Formula & Space group & Case & Functional & Result \\
\hline
RuNiF6 & R-3 & - & DFT-PBEsol & total magnetic moment per atom 0.50 μB per atom \\
InAsS3Se & P1 & lattice fixed to that of InPS3Se & DD-RSH-CAM & calculated VBM–CBM gap 2.97 eV \\